crystal, case, functional, remark, result
"dried non-crystalline SiO₂ with strained, surface-exposed Si and free OH at an areal density of 1.4 nm⁻²", "C atom (bonded to 2 H and 2 C; C-C 1.52 to 1.54 Å) of intact adsorbed (benzene)(1,3-cyclohexadiene)ruthenium, adsorbate coverage of 0.69 per nm²", PBEsol ΔSCF on r²SCAN+rVV10 geometries, "not checked against measurements; one small patch, and a learned potential made the glass; the surface is metastable, as it has a lower form", core-level C 1s binding-energy shift (relative to C bonded to 2 H and 2 C in gaseous Ru(C6H6)(chd)) 1.01 eV
hydroxyl-covered monoclinic HfO₂(1̄11) with OH densities of 2.3 nm⁻² (terminal) and 2.3 nm⁻² (bridging), "C atom (bonded to 3 H and C; one of 3 alike) of intact adsorbed (2,4-dimethylpentadienyl)(ethylcyclopentadienyl)ruthenium, adsorbate coverage of 0.76 per nm²", PBEsol ΔSCF on r²SCAN+rVV10 geometries, not checked against measurements, "core-level C 1s binding-energy shift (relative to C bonded to 3 H and C in gaseous Ru(EtCp)(dmpd), C-C 1.50 Å) -0.32 eV"